harmonic transition-state theory on rev-vdW-DF2 run on loss of one H atom from adsorbed SiHCl to the surface, forming SiCl* and H*, on Si-terminated MoSi₂(112) in the tetragonal phase (remark: this method missed its lab check on barriers; the surface itself rearranges; the barrier may be too low, as DFT didn't follow the whole path) finished: base-10 logarithm of the per-site reverse rate constant in s⁻¹ at 300 °C and unit coverages = 6.5
DFT (PBEsol) run on cluster of 3 Ir atoms on a WS₂ monolayer, lowest total energy among the structures sampled, no cluster-surface reaction (remark: the same calculation in r2SCAN+rVV10 missed its lab check; rests on an intact structure that is metastable against reacting with the surface) finished: detachment energy of one atom to an isolated adatom = 2.59 eV
r2SCAN on r2SCAN+rVV10 geometries run on hydroxylated (1̄11) face of monoclinic-phase HfO₂ bearing 2.3 terminal and 2.3 bridging OH groups per square nanometer, Hf atom (bonded to O and 11 C, and to O of the surface) of intact adsorbed Hf(MeCp)2Me(OMe), adsorbed at an areal density of 0.76/nm² finished: Hf Bader charge (ground state) = 2.22 e, atoms-in-molecules (AIM) charge on Hf with the core vacancy present and its charge counted = 2.10 e, adsorbate Bader electron gain in the core-hole state (overstates charge transfer) = 0.14
r2SCAN+rVV10//PBE0-D3(BJ) run on gas-phase reaction Cu(iPr-amd) → Cu(CH3) + CH3CH(CH3)NC(CH3)NCHCH3, iPr-amd: N,N'-diisopropylacetamidinate (remark: not checked against measurements) finished: reaction enthalpy at 298 K = 129.0 kJ/mol
rev-vdW-DF2 run on COS adsorbed on bare Cu(111), coverage 1.14 per nm², intact (remark: at best metastable, as a reacted form is lower in r2SCAN+rVV10) finished: length of the shortest adsorbate-to-surface S-Cu bond = 2.56 Å
hybrid DFT (HSE06) run on peroxide center from intrinsic hole trapping (q = +2) in amorphous indium-gallium-zinc oxide with a metal atom ratio of 3:1:1, on atoms within a few Å of an O site at the top of the valence band, originally bonded to Zn at 1.93 Å, In at 2.15 Å, In at 2.22 Å, In at 2.26 Å, Fermi level at the conduction band minimum, against the perfect film (remark: a learned potential made the glass; not checked against measurements, and a related check on crystals missed; one site in one model) finished: E^f (q = +2) = 2.79 eV
hybrid DFT (HSE06) run on monoclinic zirconia (space group P2₁/c), vacant Zr site, net spin moment: 1 μB for charge -3, 0 μB for charge -4 (remark: one charge is never the lowest (negative U)) finished: ΔQ in the one-dimensional configuration coordinate diagram (-3/-4) = 2.94 amu^½ Å, peak atomic displacement for the -3/-4 charge-state pair = 0.30 Å
hybrid DFT (HSE06) run on amorphous Al2O3 on β-Ga2O3(-201), O atom (bonded to 2 Al at 1.77 to 1.78 Å and 1 Ga at 1.91 Å; 1.2 Å into the amorphous Al2O3 from the interface) in a stack (remark: one small model of the interface; the glass has partly ordered) finished: IAO partial charge on O in the ground state = -0.86 e
r2SCAN+rVV10 run on AsMe3 adsorbed on α-cristobalite SiO2(101) with 4.9 single silanols per nm², molecularly adsorbed at 0.61 per nm² finished: deformation energy of the surface = 0.11 eV, adsorbate distortion energy = 0.03 eV, E_int between the deformed adsorbate and surface = -0.71 eV, adsorption energy contribution from nonlocal vdW correlation = -0.24 eV
transition-state theory on optB88-vdW//r2SCAN+rVV10 run on Si(100)-(2×1) with two H per dimer, one on each dimer atom, reaction Si-H* + Mo(PhEt)2 → Si-Mo(PhEt)(PhEt·H)* (Mo(PhEt)2 = bis(ethylbenzene)molybdenum), 1.18 nm² slab cell, gas phase at 10 Pa (remark: r2SCAN+rVV10 missed its lab check on sticking probabilities; a lower path may exist; an electron probably moves on adsorption; crowded by its periodic images; the saddle may be that of another motion) finished: Arrhenius parameter E_a for the rate constant from the adsorbed state at 250 °C = 1.35 eV, log k (base 10, k in s⁻¹) for the surface reaction from the adsorbed state at 250 °C = -0.7
PBEsol + defect scattering theory run on Al3Sc (space group Pm-3m), interstitial Sc, having pushed one Al off its site (remark: not checked against measurements; less reliable, as a host atom has left its site) finished: dilute-limit defect resistivity per at.% = 26.9 μΩ cm per at.%
rev-vdW-DF2 run on adsorbed CH₃NHCCH₂ on Rh(111) finished: total net Bader charge summed over the adsorbate atoms = -0.08 e, adsorbate-induced work function change, one adsorbate per 1.01 nm² = -1.08 eV, upper end of the adsorbate's harmonic vibrational spectrum = 3321 cm-1
transition-state theory with Eckart tunneling on PW6B95-D3(BJ)//ωB97X-D3(BJ) run on gas-phase reaction between GeH₄ and SiCl₂ yielding the insertion product GeH₃SiHCl₂ (remark: the same calculation in ωB97M-V missed its lab check on rates; may be far slower at low pressure) finished: decadic logarithm of the reaction rate constant in cm³ per molecule per second at 100 °C in the high-pressure limit = -23.9, decadic logarithm of the reaction rate constant in cm³ per molecule per second at 200 °C in the high-pressure limit = -21.6, decadic logarithm of the reaction rate constant in cm³ per molecule per second at 300 °C in the high-pressure limit = -20.0, decadic logarithm of the reaction rate constant in cm³ per molecule per second at 400 °C in the high-pressure limit = -18.9
DFT (r2SCAN) run on amorphous InGaZnO_x (In/Ga/Zn molar ratio 1/3/2), Zn atom (bonded to 5 O; 2.40 Å from the defect) at interstitial H (charge +1; as a hydroxyl; nearest metals Zn at 2.4 Å, In at 2.5 Å, In at 2.8 Å, Ga at 2.9 Å and Zn at 2.9 Å) (remark: not checked against measurements; a learned potential made the glass; without the cell's charged background, about 0.2 eV higher per unit of positive charge; with the core hole its sign may differ) finished: Zn 1s BE shift (initial state only) vs. mean Zn BE of the defect-free film = -0.08 eV, change in the atom's initial-state Zn 1s binding energy on introducing the defect = 0.32 eV
RPBE run on Si substituting for Co at the coincidence interface of Si-terminated CoSi2(111) with N-terminated WC-type TaN(0001), 0.86 nm² per antisite atom, 7:12 surface unit cells, rotation angle 10.9°, misfit strains of -2.2% and -2.2% taken up by TaN (remark: the same calculation in r2SCAN missed its lab check; an idealized interface, with no sites tried inside the TaN; a lower structure may exist; the clean interface may be only metastable; the conductor would break within itself first; the fracture surfaces are metastable) finished: negative of the Rice–Wang embrittling potency for an antisite atom on the CoSi₂ fracture surface = -0.27 eV
r2SCAN+rVV10//rev-vdW-DF2 run on reaction of adsorbed cyclo[C(CHC)CHCHCHCHCH] with adsorbed O to adsorbed cyclo[C(CC)CHCHCHCHCH] and OH on Mo(111) (remark: not checked against measurements) finished: reaction energy at infinite separation of the adsorbed species = 0.41 eV
DD-RSH-CAM run on cubic yttrium oxide (space group Ia3̄), substitutional Be on the Y site, substitutional site 8a, coordination number 6 with O ligands, mean bond length at the site 2.28 Å (remark: this method missed its lab check on levels) finished: zero-phonon transition energy for electron capture by the q = 0 defect = 4.53 eV, relaxation energy E_rel (electron capture, initial charge 0) = 1.37 eV, mean phonon energy E_ph for capture of an electron by the 0 charge state = 49 meV, lower limit on the Huang–Rhys factor for electron capture by a center of charge 0 = 27.7, classical electron capture barrier for charge state 0 = 1.83 eV, emission maximum assuming radiative electron capture by a center of charge 0 = 3.16 eV
DFT (PBEsol) run on iridium (Ir) (space group Fm3̄m), boron atoms inserted at random interstitial positions, concentration of 5.8 per 100 host sites finished: typical spacing from one boron atom to the closest other boron atom = 2.82 Å, typical nearest-neighbor distance from B to Ir = 2.05 Å, typical spacing from one iridium atom to the closest other iridium atom = 2.65 Å
ωB97X-D3(BJ) run on gaseous Co(NH2)2⁺, quintet, cation of: diamidocobalt finished: Hirshfeld charge on Co = 0.67 e, charge on each amido ligand (Hirshfeld) = 0.16 e, unpaired spin population on cobalt from Hirshfeld analysis = 2.73, Hirshfeld spin population ρ_s of each NH₂ ligand = 0.64
LAK on r2SCAN geometries run on In-Ga-O in the amorphous phase (In:Ga at. ratio 2:1), In atom (neighbours O at 2.12, 2.12, 2.13, 2.21 and 2.21 Å; nearest metal In at 3.15 Å; 2.12 Å from the defect) at an O vacancy (charge +1; the missing O was bonded to 2 In and 1 Ga; nearest metals In at 1.8 Å, In at 2.1 Å, Ga at 2.6 Å, Ga at 3.2 Å and Ga at 3.4 Å) (remark: not checked against measurements; a learned potential made the glass; the isotropic part lacks core polarization; this form is never the stable one in HSE06) finished: A_iso(¹¹⁵In) = 340 MHz, A_min(¹¹⁵In) (hyperfine principal value of smallest magnitude) = 304 MHz, second-strongest principal hyperfine coupling to the indium-115 nucleus = 309 MHz, ¹¹⁵In hyperfine interaction along the principal axis of strongest coupling = 406 MHz
RPBE on r2SCAN+rVV10 geometries run on a shorted capacitor of tetragonal (P4mm) BaTiO3 (001) between Al(001) electrodes, 16 cation planes thick, ending in TiO2 below and BaO above, fcc Al strained to fit the film, abrupt single-domain model, polarized away from the top interface (remark: the same calculation in HSE06 missed its lab check; an electrode reconstructed; carriers spilled into the film in r2SCAN+rVV10, so barriers and fields reflect a pinned band edge, not the interface) finished: n-type SBH (polarization away from the interface) = -0.42 eV, electron Schottky barrier height with polarization pointing toward the interface = -0.14 eV, φ_Bp at the interface where P points from the electrode into the film = 2.32 eV, hole barrier Φ_h at the interface with positive bound polarization charge = 2.03 eV
r2SCAN+rVV10 run on wurtzite GaN co-doped with Mg (16.7% of cation sites) and Ti (16.7% of cation sites), (0001) film, -2% epitaxial strain, one Ga₃₂Mg₈Ti₈N₄₈ SQS supercell (remark: the same calculation in HSE06 missed its lab check) finished: calculated band gap (counting any defect levels) = 1.74 eV
DFT (r2SCAN) run on IGZO (InGaZnO₄) (space group P2/m), H interstitial paired with an O interstitial, ordered-cation model, N↑ − N↓ equivalent to 1 μB at q = +2 and 0 μB at q = +1, q = +1 not in its lowest-energy configuration but a metastable one (remark: the pair isn't bound at some charges; one vibration describes it poorly; one charge would lose its carrier to a band; such values missed their lab check) finished: effective phonon energy ħΩ in charge state +2, along the +2/+1 configuration coordinate = 44 meV, S (q = +1, from the q = +2 geometry) = 24, effective phonon energy ħΩ in charge state +1, along the +2/+1 configuration coordinate = 46 meV, emission bandwidth at 0 K for electron capture by a center of charge +2 = 0.40 eV
RPBE + dilute-defect thermodynamics run on Re₂Al (space group I4/mmm), vacant Re site (remark: not checked against measurements) finished: E_f,eff (low T, stoichiometric composition) = 2.44 eV
RPBE//rev-vdW-DF2 run on Al(C₂H₅)₂I* → Al(C₂H₅)₂* + I* on the Al-terminated Al₃Ta(110) surface finished: energy barrier for the surface reaction from the adsorbed initial state = 0.27 eV, transition-state energy relative to the gas-phase reactant = -0.32 eV
DFT (r2SCAN) run on β-silicon carbide, substitutional Ga on the Si site, lowest-energy configuration for each charge state (remark: not checked against measurements) finished: relaxation volume in charge state 0 = 4.2 Å³, slope of the defect formation energy versus biaxial strain in the (001) plane (tensile positive) for charge state 0 = -81 meV/%, minimum ∂E_form/∂ε over orientations, uniaxial tension along [110] with lateral relaxation, charge state 0 = -66 meV/%, highest slope of formation energy vs. tensile strain among defect orientations, uniaxial stress along [110], charge 0 = -20 meV/%
ωB97M-V//ωB97X-D3(BJ) run on gaseous Sb(NH2)⁺, cation of: amidoantimony finished: ground-state spin multiplicity (2S + 1) = 2
r2SCAN + Boltzmann transport with a constant mean free path run on Ta₃Al₂C (space group P4₁32), r²SCAN geometry (remark: not checked against measurements) finished: relative resistivity change in a transverse magnetic field (orbital effect, averaged over three axes, B times mean free path of 100 T nm) = 4.5 %, relative resistivity change in a transverse magnetic field (orbital effect, averaged over three axes, B times mean free path of 1000 T nm) = 150 %, orbital LMR at B × MFP = 100 T nm (mean of three axes) = 1.7 %, orbital LMR at B × MFP = 1000 T nm (mean of three axes) = 23 %
DLPNO-CCSD(T)/CBS//B3LYP-D4 plus ωB97M-V/SMD solvation run on reaction in water of the HF₂⁻ anion with the silicon nitride model compound SiF₃-NHSiH₃ to break the Si–N bond, no further explicit waters, etchant at 1 mol/L, associative path (remark: this method missed its lab check; the change with temperature is unreliable; with so few waters the separated reactants lie too high, so the etchant seems too reactive; ωB97M-V's Si-N barriers are far below those from measured etch rates) finished: log10 k (Eyring, per bond, k in s⁻¹, 80 °C, 1 M etchant) = 5.9
LAK on r2SCAN geometries run on amorphous InGaZnO_x (In/Ga/Zn molar ratio 4/1/1), Ga atom (neighbours O at 1.80, 1.84 and 1.85 Å; nearest metal Zn at 2.76 Å; 1.69 Å from the defect) with the most spin in its sphere at an O vacancy (charge +1; the missing O was bonded to 1 In, 1 Ga and 2 Zn; nearest metals Ga at 1.7 Å, Zn at 2.3 Å, In at 2.4 Å, Zn at 2.5 Å and Zn at 3.3 Å) (remark: a learned potential made the glass; it may ionize in a larger cell; this form is never the stable one in HSE06) finished: integrated s spin density within the atom's PAW sphere = 0.069 electrons, p-projected spin density integrated over the atomic PAW sphere = 0.081 electrons, d-orbital spin population in the atom's PAW sphere = 0.010 electrons
ωB97M-V/C-PCM//B3LYP-D4 run on reaction of the HF₂⁻ anion with Si(OH)F₂–OSiH₃ (model compound for SiO₂) that cleaves the Si–O linkage in water, no further explicit waters, etchant at 1 mol/L, associative path (remark: this method missed its lab check; the change with temperature is unreliable; with so few waters the separated reactants lie too high, so the etchant seems too reactive) finished: log10 k (Eyring, per bond, k in s⁻¹, 80 °C, 1 M etchant) = 5.8
r2SCAN+rVV10 run on monoclinic P21/c Hf₀.₅Zr₀.₅O₂ with 3.12% cation-site Sr doping and 1.56% of O sites vacant for charge compensation, polar-phase (001) in-plane lattice, ε_∥ = -2%, this phase in its lowest-energy epitaxial orientation, single quasirandom Zr₁₆Hf₁₅SrO₆₃ supercell finished: ECN of O = 3.3, mean bond length of oxygen atoms = 2.115 Å